{"compound": "MnPdZn₂", "space_group": "I4/mmm", "method": "DFT-r2SCAN", "largest local spin moment inside an integration sphere [μB]": 4.00}
{"compound": "Zr₅TiGa₃", "space_group": "P6₃/mcm", "method": "DFT-r2SCAN", "largest local spin moment inside an integration sphere [μB]": 1.20, "energy of the most stable non-altermagnetic spin configuration with respect to the most stable altermagnetic one [meV per magnetic atom]": -2.5}
{"compound": "Y₂CoPt₃Ge₄", "space_group": "P-4m2", "method": "DFT-r2SCAN", "largest local spin moment inside an integration sphere [μB]": 1.48}
{"compound": "YFeIrGe₂", "space_group": "I-4m2", "method": "DFT-r2SCAN", "largest local spin moment inside an integration sphere [μB]": 2.48}
{"compound": "Rb2MgNiF6", "space_group": "P4/mmm", "method": "r2SCAN+U", "largest local spin moment inside an integration sphere [μB]": 1.76}
{"compound": "VP₅O₁₅", "space_group": "P2₁/m", "method": "r2SCAN+rVV10", "largest local spin moment inside an integration sphere [μB]": 0.72}
{"compound": "GdCu2InO4", "space_group": "P-3m1", "method": "DFT-r2SCAN", "largest local spin moment inside an integration sphere [μB]": 6.84}
{"compound": "CaFeSiO₅", "space_group": "C2/c", "method": "r2SCAN+U", "largest local spin moment inside an integration sphere [μB]": 3.34, "energy of the most stable non-altermagnetic spin configuration with respect to the most stable altermagnetic one [meV per magnetic atom]": -17}
{"compound": "Cr₂IrB₂", "space_group": "Immm", "method": "DFT-r2SCAN", "largest local spin moment inside an integration sphere [μB]": 2.56}
{"compound": "Rb2Ag2NpTe4", "space_group": "C2/m", "method": "r2SCAN+rVV10", "largest local spin moment inside an integration sphere [μB]": 3.36}
{"compound": "CsFeP₂O₇", "space_group": "P2₁/c", "method": "r2SCAN+U", "largest local spin moment inside an integration sphere [μB]": 4.09, "energy of the most stable non-altermagnetic spin configuration with respect to the most stable altermagnetic one [meV per magnetic atom]": -0.1}
{"compound": "CrNiPt₂", "space_group": "Pmmm", "method": "DFT-r2SCAN", "largest local spin moment inside an integration sphere [μB]": 2.92}
{"compound": "Tl₂U₃Se₆", "space_group": "C2/m", "method": "r2SCAN+rVV10", "largest local spin moment inside an integration sphere [μB]": 2.41}
{"compound": "BiNiRhO₆", "space_group": "P4₂nm", "method": "r2SCAN+U", "largest local spin moment inside an integration sphere [μB]": 1.65, "energy of the most stable non-altermagnetic spin configuration with respect to the most stable altermagnetic one [meV per magnetic atom]": -22}
{"compound": "Ca₂NiAsO₆", "space_group": "P2₁/m", "method": "r2SCAN+U", "largest local spin moment inside an integration sphere [μB]": 1.22, "energy of the most stable non-altermagnetic spin configuration with respect to the most stable altermagnetic one [meV per magnetic atom]": -62}
{"compound": "Cs₄MnAs₂S₈", "space_group": "P-1", "method": "r2SCAN+rVV10", "largest local spin moment inside an integration sphere [μB]": 4.38}
{"compound": "W₂FeIr₉", "space_group": "P4/mmm", "method": "DFT-r2SCAN", "largest local spin moment inside an integration sphere [μB]": 3.47}
{"compound": "Nb3VSe8", "space_group": "R-3m", "method": "r2SCAN+rVV10", "largest local spin moment inside an integration sphere [μB]": 1.73}
{"compound": "BaMo(BO3)2", "space_group": "P-1", "method": "r2SCAN+U", "largest local spin moment inside an integration sphere [μB]": 1.13}
{"compound": "Cr₂TiO₅", "space_group": "C2/c", "method": "r2SCAN+U", "largest local spin moment inside an integration sphere [μB]": 2.36, "energy of the most stable non-altermagnetic spin configuration with respect to the most stable altermagnetic one [meV per magnetic atom]": -11}
{"compound": "Sr₈AlRh₃O₁₆", "space_group": "I-42m", "method": "DFT-r2SCAN", "largest local spin moment inside an integration sphere [μB]": 0.78}
{"compound": "Ce₂Mn₃Cu₉As₇", "space_group": "P-6", "method": "DFT-r2SCAN", "largest local spin moment inside an integration sphere [μB]": 4.09}
{"compound": "HgV₂Se₄", "space_group": "C2/m", "method": "r2SCAN+rVV10", "largest local spin moment inside an integration sphere [μB]": 1.26}
{"compound": "SrCrRuP₂", "space_group": "I-4m2", "method": "DFT-r2SCAN", "largest local spin moment inside an integration sphere [μB]": 2.53}